## 3C-silicon carbide
Tersoff (force field) results
energy relative to the P3m1 structure: 0.00 meV/atom